Calculated properties

orthorhombic UWB4 (No. 65) by DFT-PBEsol (remark: doubtful: the average over energy may be far from the value at the Fermi level itself, and can even change the other way) => mean density of states in a window of roughly ±0.4 eV centred on E_F 0.797 states/eV per atom
La3Ni2N6 (I4/mmm), at 3 GPa by vdW-DF-C09 (remark: doubtful: the average over energy may be far from the value at the Fermi level itself, and can even change the other way) => mean density of states in a window of roughly ±0.4 eV centred on E_F 0.667 states/eV per atom
trigonal Pt2PdSe6 (No. 162), P-31m ordered phase, 33% dissimilar pairs by rVV10 => mean density of states in a window of roughly ±0.4 eV centred on E_F 0.364 states/eV per atom, total energy with respect to the P-31m configuration with 67% unlike-atom pairs 3.522 meV per atom
HfSn3S4Se2Te2 (Cm), -2.4% biaxial strain in the (001) plane by DFT (LDA) => mean density of states in a window of roughly ±0.4 eV centred on E_F 0.258 states/eV per atom